{"compound": "CdFeO2 (cadmium iron oxide)", "space_group": "P4/mmm", "method": "RPBE", "formation energy [eV/atom]": -0.80}
{"compound": "HfTi3N4 (hafnium titanium nitride)", "space_group": "R-3m", "method": "PET-MAD-S 1.6 (machine-learned potential)", "formation energy [eV/atom]": -1.96}